First-principles data

Task: estimate the r2SCAN-D4//ωB97X-D3(BJ) result for the gas-phase dissociative electron attachment e⁻ + AsH2Et → AsHEt + H⁻ (remark: not checked against measurements).
Answer: thermodynamic threshold (T = 0 K) 2.35 eV

Q: What does r2SCAN+rVV10 give for a single Co adatom on the Ru_0.75Ni_0.25 top layer of Ru(0001) (remark: the added element's arrangement is assumed)?
A: The minimum adatom–Ru distance at the TS of the lowest-barrier hop is 2.34 Å, the adatom height at the transition state of the easiest hop, relative to the clean surface's outermost atom is 1.84 Å, the net atomic charge from Bader analysis at the saddle of the easiest hop is 0.22 e and the adatom local spin magnetic moment, magnitude, by Hirshfeld analysis at the saddle of the minimum-barrier hop is 2.27 μB.